With r2SCAN, we obtain for SnCaGe2 (P4/mmm, no. 123) (remark: doubtful) an average Fermi velocity of 7.114 10⁵ m/s.
With RPBE, we obtain for FeRu2Si (Fm-3m, no. 225) an average Fermi velocity of 3.390 10⁵ m/s, a spin polarization near the Fermi level of 61.02 % and a maximum spin magnetic moment on a single atom of 3.011 μ_B. When FeRu2Si (Fm-3m) is measured, the ordered moment is 3.7 μB (Heusler, L21/B2, for Fe, 4.2 K).
Calculations on Mg (Im-3m) with revPBE (remark: doubtful) yield an average Fermi velocity of 11.15 10⁵ m/s.
With r2SCAN, we obtain for ordered Ge0.75Sn0.25 (P-6m2, no. 187) (remark: doubtful) an average Fermi velocity of 12.31 10⁵ m/s.